## monoclinic ZrO₂(001) after fluorination, with 7.5 bridging F per nm², recoil ejection of ZrF from the surface, ZrF with its bridging ligands kicked collectively along the outward normal, 4 Zr–O + 1 Zr–F + 1 F–Zr bonds to the surface, Zr depth 1.14 Å below the top atom, cell area 1.07 nm², 0 K
HSE06 on r2SCAN geometries results
remark: not checked against measurements
rigid separation energy of neutral ZrF from the surface (no atoms relaxed): 19.95 eV

## fluorinated Al₂O₃(0001) (α phase) with 5.1 terminal and 5.1 bridging F atoms/nm², recoil ejection of Al from the surface, surface-normal outward recoil, Al with 5 Al-O / 1 Al-F bonds to the surface, 3.24 Å below the topmost atom, lateral cell 1.37 nm², 0 K
r2SCAN+rVV10 on r2SCAN geometries results
remark: not checked against measurements
rigid dissociation energy for loss of neutral Al (no atoms relaxed): 16.86 eV

## AlN(101̄0) surface without adsorbates, recoil ejection of Al from the surface, Al atom held by 3 Al-N bonds to the surface, 0.21 Å below the outermost atom, recoil direction 25° from the outward normal with random open azimuth, 0.93 nm² cell, 0 K
PBEsol on r2SCAN geometries results
remark: not checked against measurements
rigid dissociation energy for loss of neutral Al (no atoms relaxed): 11.94 eV

## initially bare cubic TaN(100), then modified (N replaced by O: 2.6 per nm²), recoil ejection of O from the surface, kick along the outward normal to the O atom, which has 1 O-Ta bond to the surface and is outermost, 0.77 nm² cell at 0 K
PBEsol on r2SCAN geometries results
remark: not checked against measurements
rigid dissociation energy for loss of neutral O (no atoms relaxed): 9.19 eV

## reconstructed, initially unterminated m-HfO₂(001) with 2 Br substituting for each O (0.9 per nm²), recoil ejection of HfBr from the surface, kick along the outward normal to the group HfBr as a whole with ligands that it shared with its neighbours, which has 4 Hf-O and 1 Hf-Br bonds to the surface and whose Hf lies 1.93 Å below the highest atom, 1.06 nm² cell at 0 K
PBEsol on r2SCAN geometries results
remark: not checked against measurements
rigid separation energy of neutral HfBr from the surface (no atoms relaxed): 18.80 eV

## clean Ge(100)-p(2×2) buckled-dimer surface after addition of 1.6 HF per nm², recoil ejection of GeF from the surface, GeF group with 3 Ge–Ge bonds to the solid and its Ge at 1.68 Å below the outermost atom, launched as a whole along the outward normal, 1.28 nm² surface cell, T = 0 K
DFT-r2SCAN results
remark: this method missed its lab check on differences between elements' cohesive energies
rigid separation energy of neutral GeF from the surface (no atoms relaxed): 4.95 eV

## initially bare amorphous InGaZnO4, then modified (O replaced by 2 F: 0.9 per nm²), recoil ejection of GaF from the surface, kick along the outward normal to the group GaF as a whole with ligands that it shared with its neighbours, which has 3 Ga-O, 1 Ga-F and 1 F-In bonds to the surface and whose Ga lies 1.48 Å below the highest atom, 1.16 nm² cell at 0 K
r2SCAN+rVV10 on r2SCAN geometries results
remark: not checked against measurements; a learned potential made the glass
rigid separation energy of neutral GaF from the surface (no atoms relaxed): 9.33 eV

## 2×1-reconstructed Si₀.₅Ge₀.₅(100) with one H on each dimer atom, modified by adding O at 6.5 per nm², recoil ejection of SiO from the surface, SiO with its bridging ligands kicked collectively along the outward normal, 1 Si–Ge + 2 Si–O + 1 O–Si bonds to the surface, Si depth 2.45 Å below the top atom, cell area 1.22 nm², 0 K
RPBE on r2SCAN geometries results
remark: not checked against measurements
rigid separation energy of neutral SiO from the surface (no atoms relaxed): 10.23 eV

## initially bare TiN(100), then modified (N replaced by 3 Cl: 2.8 per nm²), recoil ejection of TiCl4 from the surface, kick along the outward normal to the group TiCl4 as a whole with ligands that it shared with its neighbours, which has 1 Ti-N and 4 Cl-Ti bonds to the surface and whose Ti lies 0.48 Å below the highest atom, 0.71 nm² cell at 0 K
PBEsol on r2SCAN geometries results
remark: not checked against measurements
rigid separation energy of neutral TiCl₄ from the surface (no atoms relaxed): 7.32 eV

## surface obtained by adding 1.2 O atoms per nm² to bare Al(111), recoil ejection of AlO from the surface, kick along the outward normal to the group AlO as a whole with ligands that it shared with its neighbours, which has 9 Al-Al and 2 O-Al bonds to the surface and whose Al lies 0.76 Å below the highest atom, 0.83 nm² cell at 0 K
r2SCAN+rVV10 on r2SCAN geometries results
remark: the same calculation in r2SCAN missed its lab check on differences between elements' cohesive energies
rigid separation energy of neutral AlO from the surface (no atoms relaxed): 6.90 eV

## Cl-passivated Si(111) (one Cl per top-layer Si), recoil ejection of Si from the surface, kick along the outward normal to Si, 4 Si-Si bonds to the surface, 2.83 Å below the highest atom, 1.15 nm² cell at 0 K
PBEsol on r2SCAN geometries results
remark: the same calculation in r2SCAN missed its lab check on differences between elements' cohesive energies
rigid dissociation energy for loss of neutral Si (no atoms relaxed): 8.88 eV

## (0001) surface of β-Si₃N₄ bearing 6.0 F and 6.0 NH per nm², recoil ejection of SiF from the surface, kick 50° from the outward normal at a random open azimuth to the group SiF as a whole, which has 3 Si-N bonds to the surface and whose Si lies 1.28 Å below the highest atom, 1.50 nm² cell at 0 K
PBEsol on r2SCAN geometries results
remark: not checked against measurements
rigid separation energy of neutral SiF from the surface (no atoms relaxed): 13.35 eV

## GaN(0001) at an Cl coverage of 3/4 relative to the outermost Ga atoms, recoil ejection of Cl from the surface, Cl recoil perpendicular to and away from the surface, outermost site, 1 Cl–Ga surface bond, cell area 1.05 nm², 0 K
DFT-r2SCAN results
remark: not checked against measurements
rigid dissociation energy for loss of neutral Cl (no atoms relaxed): 4.27 eV

## surface obtained by adding 10.6 H atoms per nm² to bare W(110), recoil ejection of WH from the surface, whole-group outward normal kick of WH (shared ligands counted), surface bonds 10 W-W + 2 W-H + 2 H-W, W depth 1.06 Å below the highest atom, 0.85 nm² cell at 0 K
DFT-r2SCAN results
remark: this method missed its lab check on differences between elements' cohesive energies
rigid separation energy of neutral WH from the surface (no atoms relaxed): 10.68 eV

## surface obtained by adding 3.6 N atoms per nm² to bare Mo(110), recoil ejection of MoN from the surface, kick along the outward normal to the group MoN as a whole with ligands that it shared with its neighbours, which has 10 Mo-Mo and 2 N-Mo bonds to the surface and whose Mo lies 1.08 Å below the highest atom, 0.84 nm² cell at 0 K
RPBE on r2SCAN geometries results
remark: the same calculation in r2SCAN missed its lab check on differences between elements' cohesive energies
rigid separation energy of neutral MoN from the surface (no atoms relaxed): 9.68 eV

## α-quartz SiO₂(0001), geminal silanol density 9.7 nm⁻², OH-to-Cl conversion 6.3 nm⁻², recoil ejection of SiCl2 from the surface, center-of-mass impulse on SiCl₂ along the outward normal, with its Si atom 3.86 Å below the highest atom and 2 Si-O bonds to the substrate, cell area 1.44 nm², T = 0 K
r2SCAN+rVV10 on r2SCAN geometries results
remark: not checked against measurements
rigid separation energy of neutral SiCl₂ from the surface (no atoms relaxed): 10.65 eV